Within DFT (r2SCAN), GeS2SiY4 in I-4m2, no. 119 is found to have an E_f of -1.70 eV atom⁻¹.
BeCd2ZnS4 in R3m was studied in PET-OMAD-S+D3(BJ) (machine-learned potential), where its lowest q = 0 optical phonon frequency ν_opt (minus sign if imaginary) equals 30.94 cm-1.
AsClS in P21/m, no. 11 was studied in AFQMC, where its atomization energy per atom equals 2.849 eV atom⁻¹.
Within GLLB-SC, Ruddlesden-Popper Ba2O4Zr (+6.75% shear strain between [110] and [001]) is found to have a theoretical band gap of 5.91 eV.
Within DFT-PBEsol, AlMoRh2 in P4/mmm, no. 123 is found to have a lowest q = 0 optical phonon frequency ν_opt (minus sign if imaginary) of 144.4 cm-1.
Within DFT (r2SCAN), AuBaCuGe2 in I-4m2, no. 119 is found to have a ρ_calc of 8.387 g/cc, a mean distance to the closest neighbouring atom of 2.774 angstrom, an a of 4.508 angstrom, a unit-cell parameter c of 10.58 angstrom and a mean distance between the copper site and the 4 closest atoms of 2.602 angstrom.
Within evGW@r²SCAN, AsGaIn3P3 in Cm, no. 8 (-1.2% biaxial strain in the (001) plane) is found to have a theoretical min. direct gap of 1.260 eV.
LaNiAl4Ge2 in R-3m (+2% biaxial strain in the (0001) plane, other dimensions held) was studied in MACE-MPA-0 (machine-learned potential), where its E(ε) − E(0) equals 8.188 meV atom⁻¹ and its average in-plane stress (σxx + σyy)/2 (tensile > 0) equals 3.170 GPa.